InSb (space group F-43m) doped with 2.3×10²⁰ cm⁻³ Si occupying 1.56% of the In sublattice, periodic array of neutral dopants, at the undoped r2SCAN+rVV10 lattice, site symmetry -43m by DFT-r2SCAN (remark: not checked against measurements) -> mean Si nearest-neighbour bond length 2.650 Å, Si offset from the regular lattice position 0.00 Å, average distance from the original host atom to its nearest neighbors before substitution 2.824 Å